Computed values

We ran r²SCAN+U and HSE06 on Mg2MnMoO6 (P1) (remark: signs depend on the cell's orientation) and found that its e31 coefficient is 0.03 C/m², its e32 coefficient is 0.05 C/m², its e33 coefficient is 0.70 C/m², its e34 coefficient is -0.26 C/m², its e35 coefficient is 0.02 C/m² and its e36 coefficient is 0.06 C/m².
When YFeAs2O8 (No. 119) is calculated with r²SCAN+U and HSE06 (remark: signs depend on the cell's orientation), the e15 coefficient is 0.88 C/m² and the e31 coefficient is -0.04 C/m².
We ran DFT-r2SCAN on ScLuO3 (No. 185) (remark: signs depend on the cell's orientation) and found that its e15 coefficient is 0.01 C/m², its e31 coefficient is -0.08 C/m² and its e33 coefficient is -0.60 C/m².
When AlAgTe2 (No. 31) is calculated with r²SCAN+rVV10 and r²SCAN (remark: signs depend on the cell's orientation), the e15 coefficient is 0.11 C/m², the e24 coefficient is 0.12 C/m², the e31 coefficient is 0.03 C/m², the e32 coefficient is 0.06 C/m² and the e33 coefficient is 0.03 C/m².
When BiIrZr (No. 216) is calculated with DFT-r2SCAN (remark: signs depend on the cell's orientation), the e14 coefficient is -0.47 C/m².
We ran r²SCAN and PBEsol+U on MnZn4Se4S (No. 44) (remark: signs depend on the cell's orientation) and found that its e15 coefficient is 0.04 C/m², its e24 coefficient is -0.07 C/m², its e31 coefficient is 0.04 C/m², its e32 coefficient is -0.03 C/m² and its e33 coefficient is 0.00 C/m².
When CoCu2SiS4 (No. 121) is calculated with r²SCAN and PBEsol+U (remark: signs depend on the cell's orientation), the e14 coefficient is 0.20 C/m² and the e36 coefficient is 0.00 C/m².
When CaZrV2O8 (I-4m2) is calculated with DFT-r2SCAN (remark: signs depend on the cell's orientation), the e15 coefficient is 0.05 C/m² and the e31 coefficient is -0.12 C/m².
We ran r²SCAN+rVV10 and r²SCAN on CdZnTe2 (Cm) (remark: signs depend on the cell's orientation) and found that its e31 coefficient is 0.00 C/m², its e32 coefficient is -0.03 C/m², its e33 coefficient is 0.01 C/m² and its e35 coefficient is -0.03 C/m².
When 4H-AlN is calculated with DFT-r2SCAN (remark: signs depend on the cell's orientation), the e15 coefficient is 0.30 C/m², the e31 coefficient is 0.43 C/m² and the e33 coefficient is -0.99 C/m².
When Cr2Ca3O8 (No. 5) is calculated with r²SCAN+U and HSE06 (remark: signs depend on the cell's orientation), the e34 coefficient is 0.14 C/m² and the e36 coefficient is 0.03 C/m².
When Al3LaCaO7 (No. 35) is calculated with DFT-r2SCAN (remark: signs depend on the cell's orientation), the e15 coefficient is 0.26 C/m², the e24 coefficient is -0.58 C/m², the e31 coefficient is 0.01 C/m², the e32 coefficient is 0.04 C/m² and the e33 coefficient is 0.04 C/m².
When Rb3SmP2S8 (P21) is calculated with r²SCAN+rVV10 and r²SCAN (remark: signs depend on the cell's orientation), the e34 coefficient is -0.03 C/m² and the e36 coefficient is -0.03 C/m².
When Sc2Ba3Ge4O14 (No. 5) is calculated with DFT-r2SCAN (remark: signs depend on the cell's orientation), the e34 coefficient is 0.08 C/m² and the e36 coefficient is 0.17 C/m².
When In2Zn5Te8 (No. 119) is calculated with r²SCAN+rVV10 and r²SCAN (remark: signs depend on the cell's orientation), the e15 coefficient is 0.01 C/m² and the e31 coefficient is -0.02 C/m².
When Be2Sn2AsP3 (C2) is calculated with DFT-r2SCAN (remark: signs depend on the cell's orientation), the e14 coefficient is -0.02 C/m², the e16 coefficient is 0.04 C/m², the e21 coefficient is 0.01 C/m², the e22 coefficient is -0.03 C/m², the e23 coefficient is -0.08 C/m² and the e25 coefficient is -0.03 C/m².
When W2HfO8 (No. 198) is calculated with DFT-r2SCAN (remark: signs depend on the cell's orientation), the e14 coefficient is 0.17 C/m².
We ran r²SCAN+U and HSE06 on Zn2FeWO6 (P1) (remark: signs depend on the cell's orientation) and found that its e21 coefficient is 0.18 C/m², its e22 coefficient is 0.05 C/m², its e23 coefficient is 0.13 C/m², its e24 coefficient is 0.40 C/m², its e25 coefficient is 0.01 C/m² and its e26 coefficient is 0.25 C/m².
When TiSc2NiO6 (No. 146) is calculated with r²SCAN+U and HSE06 (remark: signs depend on the cell's orientation), the e11 coefficient is -0.06 C/m², the e14 coefficient is 0.16 C/m², the e15 coefficient is -0.35 C/m², the e22 coefficient is -0.01 C/m², the e31 coefficient is -0.56 C/m² and the e33 coefficient is -1.56 C/m².
When In7GaP8 (F-43m) is calculated with r²SCAN+rVV10 and r²SCAN (remark: signs depend on the cell's orientation), the e14 coefficient is -0.02 C/m².
We ran r²SCAN+rVV10 and r²SCAN on C6H8BKN4 (No. 36) (remark: signs depend on the cell's orientation) and found that its e15 coefficient is -0.04 C/m², its e24 coefficient is -0.09 C/m², its e31 coefficient is -0.05 C/m², its e32 coefficient is -0.02 C/m² and its e33 coefficient is -0.09 C/m².
We ran r²SCAN+U and HSE06 on Sc2Ti4O9 (Cc) (remark: signs depend on the cell's orientation) and found that its e11 coefficient is 0.36 C/m², its e12 coefficient is 0.25 C/m², its e13 coefficient is 0.11 C/m², its e15 coefficient is 0.36 C/m², its e24 coefficient is -0.14 C/m² and its e26 coefficient is 0.05 C/m².
When ZnCaSrSb2 (No. 36) is calculated with r²SCAN+rVV10 and r²SCAN (remark: signs depend on the cell's orientation), the e15 coefficient is 0.10 C/m², the e24 coefficient is 0.23 C/m², the e31 coefficient is 0.26 C/m², the e32 coefficient is 0.55 C/m² and the e33 coefficient is -0.93 C/m².
We ran r²SCAN+rVV10 and r²SCAN on Ga2MgTe3Se (No. 1) (remark: signs depend on the cell's orientation) and found that its e11 coefficient is -0.01 C/m², its e12 coefficient is -0.01 C/m², its e13 coefficient is -0.02 C/m², its e14 coefficient is -0.07 C/m², its e15 coefficient is -0.03 C/m² and its e16 coefficient is 0.01 C/m².
We ran r²SCAN+U and HSE06 on ZnFeO5P (No. 9) (remark: signs depend on the cell's orientation) and found that its e31 coefficient is -0.52 C/m², its e32 coefficient is -0.51 C/m², its e33 coefficient is -1.98 C/m² and its e35 coefficient is 0.98 C/m².
We ran DFT-r2SCAN on zinc-blende CuBr (remark: signs depend on the cell's orientation) and found that its e14 coefficient is 0.28 C/m².